First-principles data

| Compound | Space group | System | Method | Remark | Result |
|---|---|---|---|---|---|
| L10 NiPt | - | +2.4% biaxial strain parallel to (100), zero out-of-plane strain | PBEsol+DMFT | - | largest screened d-shell local moment in the paramagnetic phase 0.365 μ_B; largest instantaneous d-shell moment m_inst 1.071 μ_B; quasiparticle mass renormalization 1.700 |
| LuInSn2 | P4/nmm, no. 129 | - | r2SCAN | - | ρ 8.903 g/cm^3; average nearest-neighbor distance 3.121 Å; a-axis lattice constant 4.405 Å; c-axis length 10.13 Å; average of the 12 shortest interatomic distances from the In site 3.259 Å |
| Ge4Se3Te | Pm, no. 6 | -1.6% uniaxial deformation along [010] | LDA | - | calculated minimum direct energy gap 0.742 eV |
| Ca2Al2O5 | Ima2, no. 46 | at 2 GPa | r2SCAN | - | calculated minimum direct energy gap 4.334 eV |
| TiAl3-type VPd3 | - | - | PBEsol | not the ground state | total magnetic moment per atom 0.09 μB/atom |
| Fe2CoNi5 | Pmmm, no. 47 | - | PBEsol | - | a-axis lattice constant 3.467 Å; cell parameter along the b axis 3.527 Å; c-axis length 6.922 Å; ρ 9.107 g/cm^3; average nearest-neighbor distance 2.446 Å; shortest center-to-vertex distance in the Co coordination polyhedron 2.437 Å |
| MnZnCr3AlSe8 | R3m | - | HSE06 | - | maximum local spin moment 4.435 μ_B |
| Au5PbGe | P4/mmm | - | r2SCAN | - | E_form 0.07 eV/atom |